Calculated properties

gaseous BMe(NEt2), name: (diethylamido)(methyl)boron; B2GP-PLYP-D3(BJ)//ωB97X-D3(BJ) (remark: not checked against measurements; more diffuse functions might bind the anion more; the ion is at best metastable); adiabatic electron affinity -0.19 eV; anion vertical detachment energy 0.04 eV
gaseous ClF3⁻, doublet, anion of: chlorine trifluoride; ωB97X-D3(BJ); zero-point energy 0.130 eV
HCOO adsorbed on Ni(111), surface cell area 0.85 nm²; RPBE//rev-vdW-DF2 (remark: not checked against measurements); mean formation energy per adsorbate (1.2 per nm², against H2O(g), CH4(g) and H2(g)) 1.95 eV; mean formation energy per adsorbate (2.4 per nm², against H2O(g), CH4(g) and H2(g)) 1.94 eV; mean formation energy per adsorbate (3.5 per nm², against H2O(g), CH4(g) and H2(g)) 1.99 eV; mean formation energy per adsorbate (4.7 per nm², against H2O(g), CH4(g) and H2(g)) 2.01 eV; mean formation energy per adsorbate (5.9 per nm², against H2O(g), CH4(g) and H2(g)) 2.19 eV; mean formation energy per adsorbate (7.1 per nm², against H2O(g), CH4(g) and H2(g)) 2.31 eV
CF4 adsorbate on 4H-SiC(0001) with a complete Si–OH termination layer, molecular adsorption, coverage 1.02 nm⁻²; r2SCAN+rVV10 (remark: not checked against measurements; an idealized termination); adsorption energy (negative if bound) -0.23 eV
alpha-stannous oxide, P_i center, optimal growth conditions for doping, P at -1.46 eV on a chemical-potential scale where the pure element is 0; r2SCAN+rVV10 with HSE06 band edges (remark: an unsure finite-size correction; a lower state may be missing; not checked against measurements); formation energy with Fermi level at valence band top (charge -1) 3.94 eV; formation energy with Fermi level in mid gap 3.81 eV
ruthenium metal (Ru) [P6_3/mmc, No. 194], freestanding 1.17 nm thick membrane with (10-10) surface orientation, made, 10-atomic-layer slab, Ru termination on both sides, each cut 0.78 Å above the adjacent layer, 300 K, current ∥ [1-210]; RPBE on rescaled r2SCAN geometries (remark: not checked against measurements; functionals differ widely on its moments); ballistic conductance per width (Fermi level shifted by -0.2 eV) 19.4 G₀/nm; ballistic conductance per width (Fermi level shifted by -0.1 eV) 19.9 G₀/nm; ballistic conductance per width (Fermi level shifted by +0.1 eV) 20.4 G₀/nm; ballistic conductance per width (Fermi level shifted by +0.2 eV) 20.5 G₀/nm
gas-phase abstraction Co(tmeda)Cl2 + H → Co(tmeda)Cl + HCl, tmeda: tetramethylethylenediamine; ωB97X-D3(BJ); activation entropy at 298 K and 1 bar (from separated reactants, triplet path) -100.9 J/(mol K); zero-point contribution to the activation enthalpy (from separated reactants, triplet path) 13.4 kJ/mol
low-density non-crystalline InGaZnO4 (mass density 5.24 g/cm³), O atom (neighbours Ga at 1.87 Å (which has 4 O), In at 2.06 Å (4 O), Zn at 2.14 Å (4 O); 2.46 Å from the defect) at an O vacancy (charge +2; the missing O was bonded to 2 Ga and 1 Zn; nearest metals Zn at 1.7 Å, Ga at 2.6 Å, Ga at 2.8 Å, Ga at 3.6 Å and Ga at 3.7 Å), spectral broadening 1 eV, measured ZnO peak used as the energy calibration standard; LAK with a full core hole on r2SCAN geometries (remark: such values missed their lab check; a learned potential made the glass; includes a lasting rearrangement of the glass); onset of the O K-edge absorption (where the cross-section reaches 0.25 Mb) 530.53 eV; centroid of the O K-edge absorption (over 528 to 548 eV) 538.09 eV; peak energy of the O K-edge absorption (1st of 3 peaks) 530.9 eV; peak energy of the O K-edge absorption (2nd of 3 peaks) 533.3 eV; peak energy of the O K-edge absorption (3rd of 3 peaks) 542.9 eV
aluminum nitride (AlN), V_Al-Y_Al complex, net spin moment: 2 μB for charge +1, 3 μB for charge 0, metastable defect configuration for charge +1; HSE06 (remark: the same atoms are lower as another defect; may be a broken-symmetry spin state; the spin is unsure); mass-weighted displacement ΔQ between the charge states (+1/0) 1.97 amu^½ Å; largest displacement of an atom between the charge states (+1/0) 0.20 Å
non-crystalline HfO2 with 6.7 surface OH groups per square nanometer, reaction WF6 → WF5* + F*, 1.19 nm² supercell; rev-vdW-DF2//r2SCAN+rVV10 (remark: r2SCAN+rVV10 missed its lab check on barriers; a higher saddle may lie on the way; one patch of a glass that a learned potential made; other bonds change too); transition-state energy (relative to the separated reactants) -1.30 eV
aqueous conversion of [NbO(O2)(OH)(H2O)3] (distorted pentagonal bipyramidal, singlet, ligand bound by 2 O) to [Nb(O2)(OH)3(H2O)2] (pentagonal bipyramidal, singlet, ligand bound by 2 O), balanced by liquid water; ligand, in any protonation state: peroxide; LC-ωPBE-D3(BJ)/SMD//B3LYP-D4 with no outer waters (remark: not checked against measurements); standard Gibbs energy change at 25 °C -10.5 kJ/mol
the reaction SiCl2F* → SiCl2* + F* on Si-terminated IrSi(011) (axes b < a < c); harmonic transition-state theory on rev-vdW-DF2 (remark: this method missed its lab check on barriers); log10 of the forward rate constant in s⁻¹ (200 °C) 9.2; log10 of the forward rate constant in s⁻¹ (300 °C) 9.7; log10 of the forward rate constant in s⁻¹ (400 °C) 10.1; log10 of the backward rate constant in s⁻¹ (300 °C, per site at unit coverages) 5.2